First-principles data

Au3Mn in I4/mmm was studied in DFT-r2SCAN, where its total DOS at the Fermi energy calculated with SOC equals 0.28 per eV per atom.
Ba4AuI2Br in P2/m was studied in r2SCAN+rVV10, where its total DOS at the Fermi energy calculated with SOC equals 0.55 per eV per atom.
Within DFT-r2SCAN, Ca2Ir2Sb in C2/c is found to have a total DOS at the Fermi energy calculated with SOC of 0.45 per eV per atom.
Sc3Ru2Au in P4/mmm was studied in DFT-r2SCAN, where its total DOS at the Fermi energy calculated with SOC equals 0.39 per eV per atom.
Within DFT-r2SCAN, RhV3Ta2 in P6_3/mmc is found to have a total DOS at the Fermi energy calculated with SOC of 0.87 per eV per atom and a binding energy per atom relative to free atoms (SOC included) of 6.01 eV atom⁻¹.
SnAuNi in F-43m was studied in DFT-r2SCAN, where its total DOS at the Fermi energy calculated with SOC equals 0.51 per eV per atom.
Within DFT-r2SCAN, V6NiSb in Pm-3 is found to have a total DOS at the Fermi energy calculated with SOC of 0.81 per eV per atom.
TiNb5Sn2 in P-4m2 was studied in DFT-r2SCAN, where its total DOS at the Fermi energy calculated with SOC equals 1.31 per eV per atom.
Within DFT-r2SCAN, Y2Au3Al in Fmmm is found to have a total DOS at the Fermi energy calculated with SOC of 0.61 per eV per atom.
Au3SiBi in Imma was studied in DFT-r2SCAN, where its total DOS at the Fermi energy calculated with SOC equals 0.29 per eV per atom.
Within r2SCAN+rVV10, Bi4GaCa2 in I4/mmm is found to have a total DOS at the Fermi energy calculated with SOC of 0.39 per eV per atom.
Within DFT-r2SCAN, antiperovskite Mn3IrN in Pm-3m is found to have a total DOS at the Fermi energy calculated with SOC of 0.32 per eV per atom and a binding energy per atom relative to free atoms (SOC included) of 4.67 eV atom⁻¹.